aniline adsorbed on α-cristobalite SiO2(101) with 4.9 Si-H per nm², coverage 0.61 per nm², intact; ωB97M-V//r2SCAN+rVV10 (remark: not checked against measurements); Ead (negative values indicate attraction to the surface) -0.51 eV
reaction Ni(acac)2* + H* → Ni(acac)* + Hacac* on Al-terminated NiAl(100), Hacac: acetylacetone (enol), acac: acetylacetonate; harmonic transition-state theory on RPBE//rev-vdW-DF2 (remark: the path may rise further; an H atom lies under the surface at this top, so a lower path may exist; the barrier may be far too high, as the path may not begin at the reactant's lowest pose; only an estimate, as no saddle converged); log10 of the site-normalized forward rate constant in s⁻¹ at unit coverages, 200 °C -14.1; log10 of the site-normalized forward rate constant in s⁻¹ at unit coverages, 300 °C -9.2; log10 of the site-normalized forward rate constant in s⁻¹ at unit coverages, 400 °C -5.9; log10 kb (s⁻¹ per site, unit coverages) at 300 °C -10.6
atomic H adsorbed on Ru(10-15) precovered with 3.0 tmm per nm², 1.35 nm² cell, tmm: trimethylenemethane; rev-vdW-DF2 (remark: this method missed its lab check on clean surfaces; the search may have missed a lower arrangement of the layer); energy of formation from H2(g) -0.48 eV; adsorption energy relative to that on the clean surface (positive = destabilized) 0.16 eV
acetylacetone (enol) adsorbed on bare tetragonal SrTiO3(001), SrO-ended, coverage 0.83 per nm², intact; r2SCAN+rVV10 (remark: the real surface's reconstruction is left out; at best metastable, as a reacted form is lower in r2SCAN+rVV10; a bond of the surface opens); shortest bond from adsorbate C to surface Sr 3.02 angstrom; shortest bond from adsorbate O to surface Sr 2.46 angstrom; shortest bond from adsorbate C to surface O 1.40 angstrom; maximum change in C–O bond length upon adsorption 0.142 angstrom; maximum adsorption-induced C–C bond length change 0.136 angstrom; maximum change in O–H bond length upon adsorption -0.034 angstrom
cubic CZr [Fm-3m], substitutional iron on the zirconium site; PBEsol on r2SCAN geometries (remark: not checked against measurements); solution energy of Fe relative to bulk Fe and bulk Zr 5.00 eV
perovskite cell of 8 KTaO3 units with 2 of its tantalum atoms replaced by niobium, one quasi-random cell, stress-free, space group Cm, pseudocubic axes a ≤ b ≤ c; r2SCAN+rVV10 (remark: not checked against measurements; functionals disagree on how polar it is; includes local shifts around the defects); average Ta polar off-centering along a 0.023 angstrom; average Ta polar off-centering along b 0.023 angstrom; c component of the average Ta polar displacement 0.023 angstrom
Gd-doped polar orthorhombic ZrO2 (Pca2₁) with Gd on 12.5% of cation sites and charge-compensating vacancies on 3.12% of O sites, (001) film at +2% biaxial strain, one quasi-random Zr28Gd4O62 cell; r2SCAN+rVV10 (remark: not checked against measurements; a more distorted form of the stress-free polar phase is lower); direction-averaged clamped-strain static permittivity 27.7; ε⊥ (static, normal to the film plane, fixed strain) 31.4; average high-frequency dielectric constant ε∞ 4.87; static k value along the long a-axis at fixed strain 22.4; clamped static relative permittivity along b 29.2; εcc(0) at fixed strain, c being the polar axis 31.4
amorphous oxide with a metal composition of In:Ga:Zn = 5:1:6, O atom (bonded to 1 In and 3 Zn; 2.98 Å from the defect) at interstitial H (charge +1; as a hydroxyl; nearest metals Zn at 2.4 Å, In at 2.5 Å, In at 2.6 Å, In at 2.7 Å and In at 3.0 Å); HSE06 on r2SCAN geometries (remark: such values missed their lab check; a learned potential made the glass; the structure isn't a minimum in HSE06); ¹⁷O C_Q -1.24 MHz
cubic Mo [Im-3m], Cu-Cl complex formed by replacing two Mo atoms with one Cu and one Cl, 108-site supercell; RPBE on rescaled r2SCAN geometries (remark: the same calculation in r2SCAN missed its lab check on indium's pairs in Cu and Ag); binding energy (most stable structure identified, positive for attraction and negative for repulsion) 0.365 eV
hydroxylated anatase TiO2(001) slab with 4.7 terminally bound OH per nm² of surface, Hf atom (bonded to 4 F, and to 3 O of the surface) of intact adsorbed HfF4, coverage 0.78 per nm²; PBEsol ΔSCF on r2SCAN+rVV10 geometries (remark: its lab check passed, but had no case like this; the real surface's full reconstruction is left out; its calibration, in a metal, may not carry over; less sure for a transition metal in a compound); binding energy Eb of the hafnium 4f7/2 level with respect to the vacuum level of the surface without adsorbates (calibrated to one measured line) 22.34 eV
transition state for B diffusion into the ferromagnetic Ni(100) surface, 1.8 B atoms/nm², between its most stable site on the surface and that up to 2.15 Å deep; rev-vdW-DF2; maximum host-atom displacement 1.03 angstrom; lattice distortion energy of the host 1.17 eV
SrZrO3 perovskite with 2 Ta on Zr sites and 1 strontium vacancy per 8 f.u., lowest arrangement found, stress-free, space group P1, pseudocubic axes a ≤ b ≤ c, single domain at 0 K and fixed strain; r2SCAN+rVV10 with PBEsol's Born charges and ε∞ (remark: not checked against measurements; the cell is polar, so this may be a frozen ferroelectric's response); differential permittivity along b averaged over fields from −1 to +1 MV/cm 42.4; field-induced polarization at 1 MV/cm along the b axis, for the stiffer field polarity 3.64 μC cm⁻²; stored energy density at 1 MV/cm along the b axis for the stiffer field polarity 1.81 J/cm³; electric-field-induced polarisation under 1 MV/cm in the more polarisable sense of the b axis 3.69 μC cm⁻²; energy stored per unit volume in a 1 MV/cm field along the softer of the ±b directions 1.85 J/cm³
rock-salt PbSe, substitutional niobium on the lead site; r2SCAN+rVV10 with HSE06 band edges (remark: a further charge may be stable; this method missed its lab check); max. stable charge state q 3 e; minimum stable charge q_min 1 e
Ba-doped polar orthorhombic ZrO2 (Pca2₁) with Ba on 6.25% of cation sites and charge-compensating vacancies on 3.12% of O sites, (001) film at +2% biaxial strain, one quasi-random Zr30Ba2O62 cell, uniform polarization reversal with oxygen crossing the cation planes, through Pbcm; HSE06 on r2SCAN+rVV10 geometries (remark: not checked against measurements); transition-state energy for polarization switching, relative to the initial polar state 153.8 meV per formula unit
cleavage of the Si–H bond in the SiH(GeH3)2–H cluster model of SiGe by NH2O⁻ in aqueous solution, 3 further explicit waters, etchant at 1 mol/L, associative path; ωB97M-V/C-PCM//B3LYP-D4 (remark: this method missed its lab check); G_rel of the reactant complex (RC) at 25 °C, with the infinitely separated reactants set to zero 28.1 kJ/mol; ΔGIM relative to the sum of the isolated reactants (adduct intermediate, T = 25 °C) -7.6 kJ/mol; ΔG(TS2) vs. separated reactants (Si-H breaks, 2 H transfers, 25 °C) 67.4 kJ/mol; relative Gibbs energy of the post-reaction complex (25 °C, separated reactants as zero) -67.9 kJ/mol
O vacancy with 2 La in place of Hf and Zr beside it near the interface of orthorhombic Hf0.5Zr0.5O2(100) on amorphous Al2O3, 0.0 Å into the amorphous Al2O3 from interface 1; DFT-HSE06 (remark: one site in one model; this method missed its lab check); isotropic La-139 hyperfine coupling constant of the atom with the largest spin density, charge state -1 286.4 MHz
m-HfO2(001)/a-SiO2 heterostructure, O atom (bonded to 2 Si at 1.61 to 1.67 Å with an angle of 131°; 3.4 Å from the defect's centre; 2.7 Å into the amorphous SiO2 from the interface) at an O vacancy with added 2 F (charge 0; 0.1 Å into the amorphous SiO2 from the interface) in a stack; DFT-HSE06 (remark: one small model of the interface; atoms move off their sites); ground-state intrinsic atomic orbital charge q_IAO of O -0.91 e
rhombohedral Bi2Te3 [R-3m], substitutional lanthanum on the bismuth site; r2SCAN+rVV10; QTAIM charge of the La atom with the defect in the 0 charge state 1.73 e
N2OSi2, silicon recoil atom, sinoite structure, axes c < b < a, bonded to 3 N and 1 O, 200-atom cell at 0 K, kicked along [-0.32 1 -0.84], 36° from pointing at a bonded neighbour, on a line that passes 1.0 Å from the O atom 3.6 Å ahead, one trajectory after a recoil of 61.6 eV; RPBE on r2SCAN geometries (remark: not checked against measurements); excess potential energy ΔE_pot over the pristine lattice at the trajectory's highest-energy snapshot 42.37 eV
zinc-blende InP, substitutional silicon on the indium site adjacent to an interstitial hydrogen atom, charge +1, spin 1/2, about C3v symmetry, nucleus: In with 4 P at 2.55 to 2.56 Å, 6.23 Å from the atom with the most spin, mean of 3 alike; PBEsol on HSE06 geometries (remark: this charge is never the stable one; the isotropic part lacks core polarization); Fermi contact hyperfine parameter a of ¹¹⁵In 39.6 MHz; axial hyperfine parameter b for indium-115 (with A∥ = a + 2b) 2.17 MHz
unfunctionalized (0001) face of hexagonal La2O3, C atom (bonded to 3 H and C) of intact adsorbed acetic acid, coverage 0.83 per nm²; HSE06 ΔSCF on r2SCAN+rVV10 geometries (remark: not checked against measurements; at best metastable, as a reacted form is lower; a little less sure, as it converged slowly); BE(C 1s) − BE(C 1s, C bonded to 3 H and C in AcOH gas) -2.25 eV
unmodified ZrO2(001) in the monoclinic phase, ordered monolayer of the carboxylic acid C9H18O2 (R-COOH → RCOO* + H*, R = octyl, H* on a surface anion), 2.48 molecules per nm², 2 per cell; rev-vdW-DF2 (remark: this kind of calculation missed its lab check; such changes were mostly too negative; the surface may rebuild to a lower form; includes a rearrangement of the surface); Φ_coated − Φ_uncoated (step in E_vac at zero band bending) -1.43 eV
monoclinic HfO2 [P21/c], substitutional niobium on the hafnium site adjacent to an interstitial hydrogen atom, net spin 0 μB at charge +2 and 1 μB at charge +1, in a metastable form at charge +1; DD-r2SCAN (remark: the pair isn't bound at some charges; such values missed their lab check); vertical emission energy for recombination of a conduction band electron with the defect in charge state +2 1.68 eV; vertical photoionisation energy for electron release from charge state +1 3.61 eV
one Zr atom on free-standing monolayer GaS with one S vacancy in the upper face, where it lands from below; r2SCAN+rVV10; q_Bader(Zr) 1.64 e; Zr magnetic moment (Hirshfeld) 0.00 Bohr magnetons; net magnetic moment (spin) 0.0 Bohr magnetons; r_min(Zr–S) 2.41 angstrom; r_min(Zr–Ga) 2.60 angstrom
clean Si(001)-(2×1) terraces separated by rebonded SB steps, reaction Ge2H6(g) → Ge2H5* + H* (dissociative adsorption) at the two atoms of the upper terrace's last dimer (bare Si and bare Si), 4.73 nm² cell; r2SCAN+rVV10 (remark: the steps were kept buckled, though a level form with spins is lower in some methods); Ge–Si distance for the bond formed in the reaction, in the product 2.38 angstrom; H–Si distance for the bond formed in the reaction, in the product 1.49 angstrom
titanium at the coincidence-lattice interface of iridium (111) with the aluminum-terminated (0001) face of α-phase Al2O3, one solute atom per 0.77 nm², matched at 3:1 surface cells, rotated by 30°, Al2O3 strained by -1.1% and -1.1%; RPBE (remark: the same calculation in r2SCAN missed its lab check; an idealized interface, with no sites tried inside the Al2O3; the cell's two interfaces act on each other across the thin layer); free-surface minus interface segregation energy per solute atom (Rice-Wang, negative = embrittling), with the solute on the Ir fracture surface 0.08 eV
4H-CSi, substitutional oxygen on the carbon site adjacent to a carbon monovacancy, on the hexagonal site of C and the quasi-cubic site of C, net spin 0 μB at charge 0 and 1 μB at charge -1, in a metastable form at charge 0; HSE06 + one-dimensional multiphonon theory (remark: such values missed their lab check badly, and real capture can be far faster); direct nonradiative multiphonon electron capture cross section at T = 300 K, initial charge state 0 1.4e-15 cm²; direct nonradiative multiphonon electron capture cross section at T = 150 K, initial charge state 0 2.2e-15 cm²; direct nonradiative multiphonon electron capture cross section at T = 450 K, initial charge state 0 1.1e-15 cm²; Cn (300 K, direct multiphonon capture, defect charge q = 0 before capture) 2.8e-08 cm³/s; local Arrhenius activation energy of the electron-capture cross-section σn at about 300 K, trap charge 0 before capture -0.02 eV
Ge(100)-(2×1), with one OH and one H on each dimer, and every OH on the same side of the row, reaction O-H* + Sn(NMe2)4 → O-Sn(NMe2)3* + HNMe2 (first ligand exchange), 1.28 nm² cell; r2SCAN+rVV10; R(H-N) in the transition-state geometry, new bond 1.37 angstrom; R(Sn-O) in the transition-state geometry, new bond 2.42 angstrom; transition-state interatomic distance of the O–H bond broken in the reaction 1.14 angstrom; transition-state interatomic distance of the Sn–N bond broken in the reaction 2.14 angstrom; lower bound on the TS imaginary frequency 406 1/cm
hexagonal B2Zr [P6/mmm], substitutional silicon on the zirconium site; RPBE on r2SCAN geometries (remark: not checked against measurements; may not be converged with the cell's size); solution energy of Si relative to bulk Si and bulk Zr 5.86 eV
post-reaction complex for the gas-phase ligand metathesis Ta(CH3)F4 + Al(CH3)3 → Ta(CH3)2F3 + Al(CH3)2F, singlet; PBE0-D3(BJ)//ωB97X-D3(BJ) (remark: not checked against measurements); ΔH(298 K) relative to separated reactants -113.6 kJ/mol
bulk InN (P63mc) in which tellurium occupies 6.25% of the nitrogen positions (impurity density 2.0×10²¹ cm⁻³), periodic array of neutral dopants, at the undoped r2SCAN lattice, no spin-orbit coupling; LAK on r2SCAN geometries (remark: the same calculation in HSE06 missed its lab check); absorption-edge blueshift of the pristine host in the rigid-band approximation (RBA) at equivalent electron doping 2.276 eV; optical effective mass of the undoped host in the rigid-band approximation at the same electron concentration 0.556 m_e; bare plasma energy for the same number of electrons in the rigid bands of the undoped host 2.23 eV
clean Ge(111) 2×2 surface with Ge adatoms, neutral Sb atom on Ge's site, 1.66 nm² cell; HSE06-D3(BJ)//r2SCAN+rVV10 (remark: r2SCAN+rVV10 missed its lab check; its electronic state is in doubt); E(layer 2) − E(layer 6) -0.61 eV